Within r2SCAN meta-GGA, Cs3AcAs2O6 in P-3m1 is found to have an electron effective mass of 2.00 electron masses.
NiP2Se6 in C2 was studied in r2SCAN+rVV10, where its electron effective mass equals 1.20 electron masses.
Y3BO6 in Cmc21 was studied in r2SCAN meta-GGA, where its electron effective mass equals 2.60 electron masses.
AtLi<sub>2</sub>Na<sub>3</sub>O<sub>6</sub> in C2/m, no. 12 was studied in r2SCAN meta-GGA, where its electron effective mass equals 0.71 electron masses.
AgPo<sub>2</sub>Sc in P-3m1, no. 164 was studied in r2SCAN+rVV10, where its electron effective mass equals 0.67 electron masses.
Br<sub>2</sub>ClCs<sub>4</sub>H in P2/m, no. 10 was studied in r2SCAN+rVV10, where its electron effective mass equals 0.75 electron masses.
Within r2SCAN+rVV10, AgScZrSe<sub>4</sub> (silver scandium zirconium selenide) in Imma, no. 74 is found to have an electron effective mass of 0.33 electron masses.
Within r2SCAN meta-GGA, cobalt antimony sulfide in P2<sub>1</sub>3, no. 198 is found to have an electron effective mass of 2.70 electron masses.
Within r2SCAN meta-GGA, LiHg<sub>2</sub>GaS<sub>4</sub> (lithium mercury gallium sulfide) in I-42m, no. 121 is found to have an electron effective mass of 0.19 electron masses.
Within r2SCAN+rVV10, gold(I) iodide in P4<sub>2</sub>/ncm, no. 138 is found to have an electron effective mass of 0.48 electron masses.
CaGa<sub>3</sub>LaOS<sub>6</sub> in P2<sub>1</sub>, no. 4 was studied in r2SCAN meta-GGA, where its electron effective mass equals 0.92 electron masses.
Within r2SCAN+rVV10, CsSmSe<sub>2</sub> (cesium samarium selenide) in R-3m, no. 166 is found to have an electron effective mass of 0.48 electron masses.
KZrCl14 in P1 was studied in r2SCAN+rVV10, where its electron effective mass equals 35.00 electron masses.
Within r2SCAN meta-GGA, skutterudite iridium triarsenide is found to have an electron effective mass of 0.58 electron masses.
K<sub>2</sub>MgCrF<sub>6</sub> (potassium magnesium chromium fluoride) in I4/mmm, no. 139 was studied in r2SCAN+U, where its electron effective mass equals 4.40 electron masses.
Within r2SCAN meta-GGA, Na<sub>2</sub>CrHf<sub>2</sub>S<sub>6</sub> (sodium chromium hafnium sulfide) in C2/m, no. 12 is found to have an electron effective mass of 1.40 electron masses.
CaEuH<sub>2</sub>I<sub>2</sub> in P4mm, no. 99 was studied in r2SCAN+rVV10, where its electron effective mass equals 0.52 electron masses.
Within r2SCAN+rVV10, K<sub>3</sub>Ce<sub>2</sub>NpSe<sub>6</sub> (potassium cerium neptunium selenide) in C2/m, no. 12 is found to have an electron effective mass of 3.90 electron masses.
Within r2SCAN meta-GGA, BaNb<sub>8</sub>O<sub>14</sub> (barium niobium oxide) in Pbam, no. 55 is found to have an electron effective mass of 1.30 electron masses.
Within r2SCAN meta-GGA, LiHgZn2F8 in Cmmm is found to have an electron effective mass of 19.00 electron masses.
Cl<sub>2</sub>I<sub>2</sub>Pt in Cmmm, no. 65 was studied in r2SCAN+rVV10, where its electron effective mass equals 0.45 electron masses.
C<sub>10</sub>H<sub>8</sub>CdCl<sub>2</sub>I<sub>2</sub>N<sub>2</sub> in P2<sub>1</sub>/c, no. 14 was studied in r2SCAN+rVV10, where its electron effective mass equals 7.70 electron masses.
Within r2SCAN+rVV10, cadmium selenide in Pm-3n, no. 223 is found to have an electron effective mass of 0.13 electron masses. In the lab, CdSe (wurtzite, P63mc) shows an electron mass of 0.13 m_e (300 K).
KNaNpO3 in P21/m was studied in r2SCAN meta-GGA, where its electron effective mass equals 8.10 electron masses.